formula & symmetry & theory & swelling on filling with Li [%] & mean voltage on filling with Li [V] & mean binding energy of Li in the voids [eV] & Li atoms taken up per formula unit & energy above rivals once filled with Li [meV per atom] \\
\hline
K2UO4 & I4/mmm & r²SCAN & 18.3 & 0.74 & 0.74 & 1 & 77 \\